DFT results

β-Ga2O3 (C2/m), Zr on Ga's site next to a vacancy of O, on the Ga site with 6 O neighbours at a mean 2.00 Å and the O site with 3 Ga neighbours at a mean 1.87 Å, net spin 1 μB at charge +2 and 0 μB at charge +1, in a metastable form at charge +2 by r²SCAN (remark: one charge is never the lowest (negative U); the pair isn't bound at some charges; the host also self-traps holes; such energies were too low in their lab check) => vertical optical transition energy for hole ionization at q = +2 2.03 eV
α-Al2O3 (R-3c), F on O's site, net spin 1 μB at charge 0 and 0 μB at charge -1 by r²SCAN (remark: one charge is never the lowest (negative U); it has rearranged away from the named sites; such energies were too low in their lab check) => E_opt (vertical), electron photoionization to the conduction band from charge -1 3.49 eV, E_em for hole capture at q = -1 (vertical, if radiative) 3.66 eV